Simulation summary

Compound  System  Method  Remark  Result
vitreous HfO₂  reaction Hf-O + HF → Hf-F + H-O of one molecule with one Hf-O bond, reaction product for a single bond of length 2.08 Å selected for low TS energy, target Hf bound to 6 O, departing O bound to 3 Hf at 106° and 147° from the bond  r2SCAN+rVV10  a learned potential made the glass; other bonds change too; the molecule falls apart with no barrier; the attacked bond doesn't fully break  d(Hf–O) between the attacked and leaving atoms 2.24 Å; Hf–F distance (attacked atom to the molecule's F) 2.04 Å; internuclear distance r from the transferred H to the F of the attacking molecule 3.75 Å; distance of the transferred hydrogen atom from the leaving oxygen atom 0.99 Å
amorphous Hf2Si2O5N2  reaction Hf-O + H2O → Hf-OH + H-O of one molecule with one Hf-O bond, at one 1.96 Å bond picked for a low product, with the attacked Hf bonded to 6 O, and the leaving O to 2 Hf at an angle of 147° to the bond, with the molecule beside it, before it reacts  r2SCAN+rVV10  a learned potential made the glass; other bonds change too  d(Hf–O) between the attacked and leaving atoms 1.97 Å; Hf–O distance (attacked atom to the molecule's O) 2.46 Å; internuclear distance r from the transferred H to the O of the attacking molecule 0.99 Å; distance of the transferred hydrogen atom from the leaving oxygen atom 3.75 Å
vitreous HfSiO₄  reaction Hf-O + NH3 → Hf-NH2 + H-O of one molecule with one Hf-O bond, reactant complex, one representative bond of original length 2.16 Å between the attacked Hf (bound to 7 O) and the leaving O (bound to 3 Hf, at 90° and 147° to the bond)  r2SCAN+rVV10  a learned potential made the glass; other bonds change too  d(Hf–O) between the attacked and leaving atoms 2.17 Å; Hf–N distance (attacked atom to the molecule's N) 4.52 Å; internuclear distance r from the transferred H to the N of the attacking molecule 1.04 Å; distance of the transferred hydrogen atom from the leaving oxygen atom 3.76 Å
vitreous HfAl₂O₅  reaction Hf-O + HF → Hf-F + H-O of one molecule with one Hf-O bond, product structure, from one representative bond of length 2.12 Å between the attacked Hf (bound to 8 O) and the departing O (bound to 3 Hf, at 90° and 95° to the bond)  r2SCAN+rVV10  a learned potential made the glass; other bonds change too; the molecule falls apart with no barrier  d(Hf–O) between the attacked and leaving atoms 3.11 Å; Hf–F distance (attacked atom to the molecule's F) 2.05 Å; internuclear distance r from the transferred H to the F of the attacking molecule 3.20 Å; distance of the transferred hydrogen atom from the leaving oxygen atom 0.98 Å